At the HSE06 with spin-orbit coupling where it matters, over all directions level, Ba4Ga6O13 (Iba2) shows an electron effective mass of 0.40 m_e. According to DFT (r2SCAN), Ni7Sn (P-6m2) has a shear modulus of 73 GPa and a Young's modulus of 195 GPa. At the DFT (r2SCAN) level, Rb5O2F (Cmcm) shows a magnetic moment of 0.0 μB/atom. According to r2SCANh, Ca7PbTi8Te8O48 (P312) has a formation energy of -2.4 eV/atom. At the HSE06, as a correction to r2SCAN+rVV10 level, the (001) face of TlScO2 (Pmmn) shows an ionisation energy by HSE06 at the most stable face of 4.69 eV and an electron affinity by HSE06 of 3.63 eV. According to r2SCAN+rVV10, the (10-11) face of TlCuTe (P-6m2) has a surface energy of 0.5 J/m2. At the RPA, on RPBE's structures level, the (0001) face of Nb3AlC2 (P6_3/mmc) shows an adsorption energy of CO in the RPA of -2.12 eV. At the DFT (r2SCAN) level, LaPd4P2 (P4_2/mnm) shows a shear modulus of 37 GPa and a Young's modulus of 102 GPa.